We ran HSE06 on trigonal Ca2CN2F2 (P-3m1, #164) and found that its calculated E_g is 5.34 eV.

When cubic HfTl2Br6 (Fm-3m, #225) is calculated with r2SCAN+rVV10, the V/N is 31.3 Å³ per atom.

When cubic AlCuY2 (Fm-3m, #225) is calculated with r2SCAN, the net magnetic moment μ is 0.00 Bohr magnetons per atom.

We ran r2SCAN on hexagonal Al2Cu (P-62m, #189) and found that its formation enthalpy is -0.10 eV atom⁻¹. When Al2Cu (I4/mcm) is measured, the formation enthalpy is -9.75 kcal/mol (298 K).